First-principles data

| compound | system | theory | remark | result |
|---|---|---|---|---|
| bare AlAs (110) surface | reaction SbH3(g) → SbH2* + H* (dissociative adsorption; SbH2 goes to the Al atom and H to the As atom) at two bonded surface atoms (bare Al and bare As), 1.36 nm² cell | r2SCAN+rVV10 | its k-points omit Γ, so the gap may be too wide | slab HOMO energy vs. vacuum before reaction -5.81 eV; lowest unoccupied energy level of the starting slab with respect to vacuum -3.96 eV |
| 2×1-reconstructed silicon (001) surface passivated with hydrogen | neutral In atom on Si's site, 2.36 nm² cell | r2SCAN+rVV10 | its k-points omit Γ, so the gap may be too wide | highest occupied level of the slab (with In in the third atomic layer (between the dimer rows), relative to vacuum) -5.06 eV; lowest unoccupied level of the slab (with In in the third atomic layer (between the dimer rows), relative to vacuum) -4.89 eV; highest occupied level of the slab (with In in the third atomic layer (under a dimer row), relative to vacuum) -5.09 eV; lowest unoccupied level of the slab (with In in the third atomic layer (under a dimer row), relative to vacuum) -4.88 eV |
| bare monoclinic ZrO2(001) | etch step *OH + *OH → *O + H2O(g) (H2O forming from OH and a neighbouring OH; once the site has reacted with 2 HF), 1.07 nm² cell | r2SCAN+rVV10 | the initial surface may have a lower form; the surface is metastable, as it has a lower form | slab HOMO energy vs. vacuum before the reaction step -7.41 eV; pre-reaction lowest unoccupied energy level of the slab with respect to vacuum -3.42 eV |
| (2×1)-reconstructed Si0.5Ge0.5(100) surface with each dimer atom terminated by one fluorine atom | etch step F2(g) → F (on a further Ge) + F (on the site's neighbour Si and a further Ge), with the surface's Si-Ge parted (the first reaction of F2 near the Si-Si back bond of (*Si)2SiF2; once the site has reacted with 1 F2), near the site: one Si that starts bonded to Si at 2.33, Ge at 2.39, Ge at 2.39 and Ge at 2.40 Å, 1.22 nm² cell | r2SCAN+rVV10 | its k-points omit Γ, so the gap may be too wide; one random arrangement of the alloy | slab HOMO energy vs. vacuum before the reaction step -7.05 eV; pre-reaction lowest unoccupied energy level of the slab with respect to vacuum -5.56 eV |
| NH2/NH-terminated β-Si3N4(0001) (6.0 NH2/nm², 6.0 NH/nm²) | etch step (*N)Si(OH)3 + H2O(g) → *NH + Si(OH)4(g) (H2O breaking the last Si-N back bond, with a neighbouring group of the surface as the proton's relay; once the site has reacted with 2 H2O), 1.50 nm² cell | r2SCAN+rVV10 | - | slab HOMO energy vs. vacuum before the reaction step -4.63 eV; pre-reaction lowest unoccupied energy level of the slab with respect to vacuum -0.66 eV; vacuum-aligned highest occupied level of the product slab, free of gaseous products -4.28 eV; position of the slab's lowest empty electronic level after the step and loss of any gaseous product (vacuum level set to zero) -0.55 eV |
| unpassivated β-Ga2O3 (010) surface | etch step *Ga + *OH + HBr(g) → *Ga-Br + H2O(g) (HBr turning OH into H2O; once the site has reacted with 1 HBr), 1.37 nm² cell | r2SCAN+rVV10 | the surface is metastable, as it has a lower form | slab HOMO energy vs. vacuum before the reaction step -6.55 eV; pre-reaction lowest unoccupied energy level of the slab with respect to vacuum -4.70 eV; change in outward dipole moment per cell from the initial surface to the transition state -0.06 e Å |
| α-cristobalite SiO2(101) with a single-silanol density of 4.9 nm⁻² | reaction Ga-O-H* + ZnEt2 → Ga-O-ZnEt* + C2H6 (next cycle's ligand exchange; following O-H* + GaMe3 → O-GaMe2* + CH4 and then O-GaMe2* + H2O → O-GaMe(OH)* + CH4 and then O-GaMe(OH)* + H2O → O-Ga(OH)2* + CH4; the grafted Ga is bonded to one O and one OH of the surface), 1.63 nm² cell | r2SCAN+rVV10 | the starting surface has a lower form | vacuum-aligned highest occupied eigenvalue of the slab in the final state without any gas-phase product -6.50 eV; slab ε_LUMO referenced to the vacuum level (after the step, any evolved gas removed) -1.74 eV; outward dipole of the supercell after the reaction and removal of any gaseous by-product, minus that of the pre-reaction surface -0.13 e Å |
| amorphous Si2N2O with 1.7 × 10¹⁴ NH2/cm², 3.4 × 10¹⁴ OH/cm² and 3.4 × 10¹⁴ NH/cm² | etch step (*O)Si(OH)3 + H2O(g) + H2O(g) → *OH + H2O(g) + Si(OH)4(g) (H2O breaking the last Si-O back bond, with a second H2O as the proton's relay; once the site has reacted with 2 H2O), at the Si that starts bonded to O at 1.62, O at 1.62, O at 1.63 and O at 1.63 Å, whose 1.62 Å bond breaks, 1.18 nm² cell | r2SCAN+rVV10 | its edge-sharing tetrahedra may be unusually reactive; one patch of a glass that a learned potential made; one site of one small amorphous model; the surface is metastable, as it has a lower form | vacuum-aligned highest occupied level of the product slab, free of gaseous products -5.94 eV; position of the slab's lowest empty electronic level after the step and loss of any gaseous product (vacuum level set to zero) -1.51 eV; Δμ⊥ per cell (outward positive, post-step minus pre-step surface, any gas product gone) -0.08 e Å |
| chlorine-terminated Si(111) surface | reaction SiH4(g) + Cl* → SiH3* + HCl(g) (exchange with a surface group; the two bonds swap partners) at a surface Si atom, 1.15 nm² cell | r2SCAN+rVV10 | its k-points omit Γ, so the gap may be too wide | slab HOMO energy vs. vacuum before reaction -6.01 eV; lowest unoccupied energy level of the starting slab with respect to vacuum -4.82 eV; vacuum-aligned highest occupied eigenvalue of the slab in the final state without any gas-phase product -5.85 eV |
| hydroxylated MgO(111), with 13.1 bridging OH per nm² | reaction O-H* + ZnEt2 → O-ZnEt* + C2H6 (first ligand exchange), 0.91 nm² cell | r2SCAN+rVV10 | - | slab HOMO energy vs. vacuum before reaction -3.82 eV; lowest unoccupied energy level of the starting slab with respect to vacuum -0.60 eV; change in outward dipole moment per cell from the initial surface to the transition state -0.85 e Å |
| AlN(10-10) with each surface Al terminated by one F and each surface N by one H | etch step *Al + *NH + HF(g) + NH3(g) → *Al-F + *NH-H + NH3(g) (HF splitting its H-F bond over Al and NH, with NH3 as the proton's relay), 0.93 nm² cell | r2SCAN+rVV10 | - | slab HOMO energy vs. vacuum before the reaction step -8.55 eV; pre-reaction lowest unoccupied energy level of the slab with respect to vacuum -3.28 eV |
| amorphous InGaZnO4 with 6.9 OH per nm² | reaction O-H* + Sn(tBu)(NMe2)3 → O-Sn(tBu)(NMe2)2* + HNMe2 (first ligand exchange), 1.16 nm² cell | r2SCAN+rVV10 | one patch of a glass that a learned potential made | slab HOMO energy vs. vacuum before reaction -5.87 eV; lowest unoccupied energy level of the starting slab with respect to vacuum -4.00 eV; change in outward dipole moment per cell from the initial surface to the transition state 0.41 e Å |